Computed values

- anti-Th3P4-type Nd4Sb3, Sb-121 Mossbauer data: r2SCAN+rVV10 isomer shift (IS) at the Sb site relative to InSb 1.41 mm/s, quadrupole coupling eQV_zz at the Sb site -3.52 mm/s, electric field gradient Vzz at Sb 8.03 ×10²¹ V/m², EFG asymmetry parameter η at the Sb site 0.00